Calculations on an In atom (bonded to 6 O; 2.86 Å from the defect) at interstitial H (charge +1; as a hydroxyl; nearest metals Zn at 2.3 Å, Ga at 2.6 Å, Ga at 2.7 Å, In at 2.9 Å and Zn at 2.9 Å) in amorphous In-Ga-Zn oxide (In:Ga:Zn = 1:1:4) with HSE06 on r2SCAN geometries (remark: such values missed their lab check, which had only other elements; a learned potential made the glass) yield an indium-115 quadrupolar coupling C_Q of 73 MHz.